{"formula": "Cl6 Pt1 Tl2", "sg": "Fm-3m, cubic", "xc": "HSE06", "calculated smallest valence-to-conduction band gap at the same k-point [eV]": 3.029}
{"formula": "Pd2OCl2", "sg": "I41/amd", "case": "N substituting for O, 12.5% N", "xc": "r²SCAN+D3(BJ)", "remark": "doubtful: the moment doesn't fit the electron count, so bands are partly filled on this k-mesh", "calculated max. energy gap near EF [eV]": 1.103, "calculated energy of the lowest unoccupied state relative to the highest occupied state [eV]": 0.000}
{"formula": "Ba1 Ga1 In1 Pd1", "sg": "R3m, rhombohedral", "case": "(11-20) face, 8.9 Å thick", "xc": "r²SCAN", "vacuum work function [eV]": 3.16}
{"formula": "Al3 Co3 Ga1 Ir1", "sg": "Pmmm, orthorhombic", "xc": "PBEsol+DMFT", "max. long-lived d moment (PM state) [μB]": 0.233, "instantaneous d-shell moment (maximum over sites) [μB]": 1.350, "QP mass enhancement": 1.448}
{"formula": "FeCo3Pd2", "sg": "P-3m1", "case": "(10-10) surface, 4.5 Å film", "xc": "r²SCAN+rVV10", "vacuum work function [eV]": 4.74}
{"formula": "Nb1 O4 Ti1", "sg": "I4_1md, tetragonal", "case": "(110) face, 7.1 Å thick", "xc": "PBEsol", "average DOS within approximately ±0.2 eV of the Fermi level [states/eV per atom]": 0.318}
{"formula": "C1 Cr1 Ga1 Ta1", "sg": "P-6m2, hexagonal", "case": "neutral Ga-on-Cr antisite, 32 atoms per supercell, pure elements as reference", "xc": "MACE-MPA-0 (machine-learned potential)", "formation enthalpy [eV]": 1.78}
{"formula": "Cs2TlMnCl6", "sg": "Fm-3m", "case": "(110) surface, 11.2 Å film", "xc": "r²SCAN", "mean NN distance [Å]": 2.692, "film thickness (nucleus to nucleus) [Å]": 10.55, "shortest interatomic distance d_min [Å]": 2.265}
{"formula": "Sn3PtS6Se2", "sg": "P3m1", "xc": "DD-RSH-CAM", "calculated max. energy gap near EF [eV]": 1.139, "calculated energy of the lowest unoccupied state relative to the highest occupied state [eV]": 1.139}
{"formula": "Al1 O4 W1", "sg": "C2/m, monoclinic", "case": "Fe on the Al site, on 1 of 8 sublattice sites", "xc": "r²SCAN", "remark": "doubtful: the cells may differ in a second way, such as a distortion that only some of them made, so their differences needn't come from the stated change", "a [Å]": 9.192, "unit-cell parameter b [Å]": 5.708, "cell parameter along the c axis [Å]": 4.595, "average distance from the dopant site to its 6 nearest neighbors [Å]": 1.959, "ΔV_atom/V_atom [%]": 1.389}
{"formula": "Al4 As5 Ga1", "sg": "I-4m2, tetragonal", "xc": "r²SCAN", "E_f [eV atom⁻¹]": -0.60}
{"formula": "GeSi7C7Sn", "sg": "Cm", "case": "neutral Sn-on-Si antisite (site 2 of 7), 48-atom cell", "xc": "r²SCAN", "average DOS within approximately ±0.4 eV of the Fermi level [states/eV per atom]": 0.072}
{"formula": "Bi1 Pt1 Se1", "sg": "P2_13, cubic", "case": "W on the Bi site, on 1 of 8 sublattice sites", "xc": "HSE06", "average DOS within approximately ±0.4 eV of the Fermi level [states/eV per atom]": 0.343}
{"formula": "Cu5 Ni1", "sg": "P-3m1, trigonal", "case": "(11-20) face, 6.3 Å thick", "xc": "PBEsol", "calculated band gap [eV]": 0.00}
{"formula": "zircon-type HfSiO4", "case": "(110) face, 4.6 Å thick", "xc": "PBE0@PBE", "ionization energy [eV]": 9.48}
{"formula": "Ru2 Si2 Zr1", "sg": "I4/mmm, tetragonal", "xc": "vdW-DF2", "average DOS within approximately ±0.2 eV of the Fermi level [states/eV per atom]": 0.396}
{"formula": "Nb1 Ni2 Pt6", "sg": "C2/m, monoclinic", "xc": "MACE-MPA-0 (machine-learned potential)", "B0 [GPa]": 242}
{"formula": "VWMo2Si8", "sg": "Cmm2", "case": "(010) surface, 3.9 Å film", "xc": "r²SCAN", "average DOS within approximately ±0.2 eV of the Fermi level [states/eV per atom]": 1.061}
{"formula": "Nb3W4", "sg": "R3", "case": "neutral W-on-Nb antisite, 35-atom cell, Nb-rich", "xc": "HSE06", "remark": "doubtful: it includes the strain energy of another functional's geometry", "formation enthalpy [eV]": -0.01}
{"formula": "Au2 Pt1 Zn1", "sg": "I-4m2, tetragonal", "case": "neutral missing Au atom (site 1 of 2), 32 atoms per supercell, pure elements as reference", "xc": "r²SCAN", "formation enthalpy [eV]": 0.84}
{"formula": "Al1 F4 Ga3 S4", "sg": "P3m1, trigonal", "xc": "r²SCAN+D3(BJ)", "me* [m0]": 0.30}
{"formula": "Ta5 W4 Zn1", "case": "film, in (101) orientation,, thickness ≈ 13 Å, indexed as {510} in the underlying cubic cell, Nb substituted for the outermost Ta", "xc": "HSE06", "vacuum work function [eV]": 3.87}
{"formula": "Bi1 Pd9 V2", "sg": "P4/mmm, tetragonal", "xc": "AM05", "average DOS within approximately ±0.4 eV of the Fermi level [states/eV per atom]": 0.938, "spin polarization around the Fermi energy [%]": 58.58, "largest atomic spin magnetic moment [μB]": 1.337}
{"formula": "Ru2RhAl3", "sg": "P4/mmm", "case": "Mn substituting for Rh, 1 in 4", "xc": "rMS-RPBEl", "average DOS within approximately ±0.4 eV of the Fermi level [states/eV per atom]": 0.527, "spin polarization around the Fermi energy [%]": -6.57, "total spin magnetic moment of the cell [μB]": 3.648, "largest atomic spin magnetic moment [μB]": 3.288}
{"formula": "NbRhSb", "sg": "F-43m", "xc": "HSE06", "calculated band gap [eV]": 0.00}
{"formula": "P4 Pd2 Sr1", "sg": "I4/mmm, tetragonal", "xc": "r²SCAN+SOC", "mean atomic volume [Å³ per atom]": 19.4}
{"formula": "Cd4 Mg2 S4 Se1 Te1", "sg": "Cm, monoclinic", "xc": "SevenNet-0 (machine-learned potential)", "mean atomic volume [Å³ per atom]": 27.3}
{"formula": "In1 Ni1 Ru1 Zr1", "sg": "F-43m, cubic", "case": "vanadium on the Zr site, on 1 of 8 sublattice sites", "xc": "r²SCAN+SOC", "average DOS within approximately ±0.4 eV of the Fermi level [states/eV per atom]": 0.702}
{"formula": "Al1 Cu5 Ni2 Pt2", "sg": "C2, monoclinic", "case": "(100) face, 4.2 Å thick", "xc": "HSE06", "vacuum work function [eV]": 4.96}
{"formula": "Ag1 Au8 In2", "sg": "Immm, orthorhombic", "case": "neutral missing Au atom (12-fold site), 33 atoms per supercell, pure elements as reference", "xc": "WC", "remark": "doubtful: it includes the strain energy of another functional's geometry", "formation enthalpy [eV]": 1.04}
{"formula": "Br1 F2 K1 Pb1", "sg": "Cmcm, orthorhombic", "case": "(100) face, 11.9 Å thick", "xc": "vdW-DF-cx", "conduction band minimum below the vacuum level [eV]": 2.15}
{"formula": "Ta1 W7", "sg": "P-4m2, tetragonal", "case": "neutral H interstitial, periodic cell with 32 atoms", "xc": "AM05", "average DOS within approximately ±0.4 eV of the Fermi level [states/eV per atom]": 0.468}